Calculated properties

According to ωB97M-V/C-PCM//B3LYP-D4, the aqueous cleavage of the Si-H bond of SiH(OH)2-H by F⁻ (3 further explicit waters, etchant at 1 mol/L, an alternative to the lowest path found, associative path) (remark: this method missed its lab check) has an effective activation Gibbs energy at 25 °C (maximum rise above the lowest preceding minimum, reactants included) of 70.9 kJ mol⁻¹.
At the r2SCAN+rVV10 level, γ-InSe (R3m) with Cl on 6.25% of the Se sites (1.1×10²¹ cm⁻³) (bulk layered crystal, periodic array of neutral dopants, site beside 3 In (in its layer's upper half, along z), at the undoped r2SCAN+rVV10 lattice, site symmetry 3m) (remark: not checked against measurements) shows a mean NN distance dNN of Cl of 2.735 Å, a distance of Cl from the ideal lattice position of 0.03 Å and a mean undoped-host bond length at the substitution site of 2.645 Å.
According to DD-r2SCAN, the (N_O + Mg_Zn) complex in InGaZnO4 (indium gallium zinc oxide) (No. 10) (cation-ordered model, O sublattice site surrounded by 2 Ga + 2 Zn at 2.03 Å on average, spin moment 1 μB at charge +2 and 0 μB at charge +1, higher-energy local minimum at charge +2) (remark: one charge is never the lowest (negative U); the pair isn't bound at some charges; such barriers missed their lab check, and real ones can be far lower) has a height of the crossing point above the initial-state minimum in the configuration coordinate diagram, electron capture at q = +2 of 0.11 eV, a ΔEb for e⁻ capture (Marcus), initial charge state +2 of 0.12 eV and a Marcus barrier height for hole trapping at the defect with charge +1 of 0.00 eV.
At the r2SCAN+rVV10 level, the reaction O-SiMe2Cl* + H2O → O-SiMe2(OH)* + HCl (co-reactant's ligand exchange; following O-H* + SiMe2Cl2 → O-SiMe2Cl* + HCl; the grafted Si is bonded to one O of the surface) on SiO2 (amorphous, OH coverage 4.1 nm⁻²) (1.45 nm² supercell) (remark: one patch of a glass that a learned potential made) shows a slab HOMO energy vs. vacuum after reaction (any gas-phase product removed) of -7.43 eV, a lowest unoccupied energy level of the product slab with respect to vacuum, without any gaseous by-product of -1.65 eV and a reaction-induced change in the cell's outward surface dipole, with any gaseous byproduct removed, relative to the surface before the step of 0.02 e Å.